Computed values

Compound & System & Functional & Remark & Result \\
\hline
Ag diffusion along the (10-12)[1-210] symmetric tilt grain boundary in hcp Ru & - & PBEsol & the same calculation in r2SCAN missed its lab check & total activation energy for diffusion along [1-210] 3.97 eV; total activation energy for diffusion along [10-1-1] 4.71 eV; change in diffusion activation energy from bulk to boundary (direction of lowest activation energy) -1.13 eV; lowest grain-boundary diffusion activation energy relative to bulk, including the segregation energy -1.73 eV \\
Si (elemental silicon) & nearest-neighbor S_Si–S_Si pair, net spin 0 μB at charge +2 and 1 μB at charge +1 & HSE06 & such values missed their lab check & PL band width W(0 K) for electron capture by the +2 state 0.05 eV; PL FWHM (0 K, hole capture, initial charge +1) 0.06 eV \\